DFT results

[r2SCAN meta-GGA] BaGa2GeSe6 (BGGSe) (space group #1): phonon thermal conductivity κph in the direction where it is highest, from the Boltzmann equation with r2SCAN at 300 K = 0.70 W/(m·K)
[r2SCAN meta-GGA] LiTaSiO5 (space group P21/c): phonon thermal conductivity κph in the direction where it is highest, from the Boltzmann equation with r2SCAN at 300 K = 9.58 W/(m·K)
[r2SCAN meta-GGA] CaZn2F6 (space group P-31m): phonon thermal conductivity κph in the direction where it is highest, from the Boltzmann equation with r2SCAN at 300 K = 5.65 W/(m·K)
[r2SCAN meta-GGA] MgBe2Se3 (space group #36), temperature: 300: phonon thermal conductivity κph in the direction where it is highest, from the Boltzmann equation with r2SCAN at 300 K = 20.88 W/(m·K), isotropic average of the lattice thermal conductivity tensor at 300 K without isotopic disorder (phonon Boltzmann equation, r2SCAN meta-GGA) = 22.22 W/(m·K), four-phonon scattering fraction for heat-carrying modes at 300 K from the Boltzmann transport equation with r2SCAN = 6.0 %, r2SCAN BTE mean free path Λ50 at 50% thermal conductivity accumulation at 300 K = 178.0 nm, κph,a (300 K, r2SCAN BTE) = 18.39 W/(m·K), κL along b at 300 K (r2SCAN, phonon BTE) = 20.88 W/(m·K)
[r2SCAN meta-GGA] KWSbO6 (space group #46): phonon thermal conductivity κph in the direction where it is highest, from the Boltzmann equation with r2SCAN at 300 K = 2.67 W/(m·K)
[r2SCAN+rVV10] MgZnS2 (space group #33), temperature: 300: phonon thermal conductivity κph in the direction where it is highest, from the Boltzmann equation with r2SCAN at 300 K = 13.69 W/(m·K), isotropic average of the lattice thermal conductivity tensor at 300 K without isotopic disorder (phonon Boltzmann equation, r2SCAN meta-GGA) = 13.19 W/(m·K), four-phonon scattering fraction for heat-carrying modes at 300 K from the Boltzmann transport equation with r2SCAN = 8.6 %, r2SCAN BTE mean free path Λ50 at 50% thermal conductivity accumulation at 300 K = 171.8 nm, κph,a (300 K, r2SCAN BTE) = 12.01 W/(m·K), κL along b at 300 K (r2SCAN, phonon BTE) = 12.59 W/(m·K)
[r2SCAN+rVV10] chalcopyrite-type zinc germanium phosphide: phonon thermal conductivity κph in the direction where it is highest, from the Boltzmann equation with r2SCAN at 300 K = 44.24 W/(m·K)
[r2SCAN+rVV10] K2ZnTe2 (space group #72): phonon thermal conductivity κph in the direction where it is highest, from the Boltzmann equation with r2SCAN at 300 K = 1.63 W/(m·K)